| compound | case | functional | remark | ¹⁷O quadrupole coupling constant (C_Q) [MHz] |
|---|---|---|---|---|
| amorphous InGaZnO4 quenched at 3 K/ps | O atom (bonded to 2 In and 2 Zn at 1.96 to 2.41 Å), defect-free quenched configuration #2 | r2SCAN with semicore states | such values missed their lab check; a learned potential made the glass | 2.54 |